DFT results

| formula | method | remark | result |
|---|---|---|---|
| a-Si-Y-Mg-O-N (cation ratio Si:Y:Mg = 80:14:6, N/(N+O) = 0.5) | r2SCAN with HSE06's shift | a learned potential made the glass | theoretical Tauc band gap 4.65 eV; refractive index at a wavelength of 633 nm 1.852 |
| a-Ge–Si–Se (29 at.% Ge, 19 at.% Si and 52 at.% Se) | r2SCAN+rVV10 | a learned potential made the glass | density 4.020 g/cm³; elastic modulus (E) 25.1 GPa; mean coordination number 2.97; avg. bond length 2.398 angstrom; ΔE_form -0.205 eV/atom |
| a-As–Se (33 at.% As and 67 at.% Se) | DFT (r2SCAN) | a learned potential made the glass | static dielectric constant ε0 10.0 |
| a-Ge–As–Se (19 at.% Ge, 17 at.% As and 64 at.% Se) | r2SCAN+rVV10 | a learned potential made the glass | density 4.160 g/cm³; elastic modulus (E) 13.2 GPa; mean coordination number 2.54; avg. bond length 2.397 angstrom; ΔE_form -0.132 eV/atom |
| a-As–Te–Se (14 at.% As, 13 at.% Te and 73 at.% Se) | DFT (r2SCAN) | a learned potential made the glass | static dielectric constant ε0 12.5 |
| a-Ge–S (27 at.% Ge and 73 at.% S) | r2SCAN with HSE06's shift | a learned potential made the glass | refractive index at a wavelength of 1550 nm 2.020 |
| amorphous antimony-sulfur (40 at.% Sb and 60 at.% S) | r2SCAN+rVV10 | a learned potential made the glass | density 4.025 g/cm³; elastic modulus (E) 17.5 GPa; mean coordination number 2.46; avg. bond length 2.494 angstrom; ΔE_form -0.224 eV/atom |
| a-Ga–Ge–Se (22 at.% Ga, 15 at.% Ge and 63 at.% Se) | r2SCAN with HSE06's shift | a learned potential made the glass | refractive index at a wavelength of 1550 nm 2.473 |
| Fe–Co–B metallic glass (57 at.% Fe, 21 at.% Co and 22 at.% B) | DFT (r2SCAN) | a learned potential made the glass | density 7.556 g/cm³; mean coordination number 12.2; avg. bond length 2.449 angstrom; ΔE_form 0.0110 eV/atom |
| a-Hf-Si-La-O-N (cation ratio Hf:Si:La = 64:29:7, N/(N+O) = 0.12) | r2SCAN with HSE06's shift | a learned potential made the glass | theoretical Tauc band gap 4.56 eV; refractive index at a wavelength of 633 nm 1.978 |
| a-Ge–As–Sb–Te–Se (8 at.% Ge, 27 at.% As, 16 at.% Sb, 40.2 at.% Te and 8.8 at.% Se) | r2SCAN+D3 | a learned potential made the glass | energy of formation per atom 0.0314 eV/atom |
| amorphous Zr47Ti31Hf11Y11 oxide | r2SCAN+rVV10 | a learned potential made the glass | density 5.414 g/cm³; elastic modulus (E) 126 GPa; mean cation coordination number 6.27; avg. bond length 2.099 angstrom; ΔE_form -3.58 eV/atom |
| a-Si-Sr-O-N (cation ratio Si:Sr = 84:16, N/(N+O) = 0.23) | hybrid DFT (HSE06) | a learned potential made the glass | theoretical bandgap with tail states 4.64 eV |
| a-Zn0.42Ga0.3Sn0.28Ox | DFT (r2SCAN) | a learned potential made the glass | static dielectric constant ε0 13.8 |
| amorphous Ge29Si10Se51.9Te9.2 | hybrid DFT (HSE06) | a learned potential made the glass | theoretical bandgap energy with band tails omitted 1.95 eV |
| a-Ti0.43Ta0.38La0.19Ox | DFT (r2SCAN) | a learned potential made the glass | static dielectric constant ε0 24.5 |